formula & space group & case & method & −eΔφ across the fault, going toward the cation face (φ = electrostatic potential) [eV] \\
\hline
cubic ZnSe & F$\bar{4}$3m & intrinsic-type stacking fault on the (111) plane, ε$_{zz}$ = −3% (z ∥ plane normal), enthalpy at the corresponding fixed σ$_{zz}$ & HSE06 on r²SCAN geometries & 0.022 \\
AlN & P63mc & I2 stacking fault on (0001), under 2% tensile biaxial strain in the plane & PBEsol on r²SCAN geometries & -0.685 \\
hexagonal ZnS & P6$_3$mc & T2-type planar fault (I3) lying on (0001) & LDA on r²SCAN geometries & -0.008 \\
GaP & F-43m & intrinsic stacking fault on (111), under 2% compressive biaxial strain in the plane & HSE06 on r²SCAN geometries & -0.010 \\
cubic SiC & F$\bar{4}$3m & extrinsic stacking fault (ESF) on (111) & LDA on r²SCAN geometries & 0.244 \\
cubic BN & F$\bar{4}$3m & intrinsic-type stacking fault on the (111) plane & HSE06 on r²SCAN geometries & 0.087 \\
hexagonal CdS & P6$_3$mc & I$_1$ stacking fault on (0001) & LDA on r²SCAN geometries & -0.032 \\
hexagonal BeO & P6$_3$mc & I$_1$ stacking fault on (0001) & HSE06 on r²SCAN geometries & -0.132 \\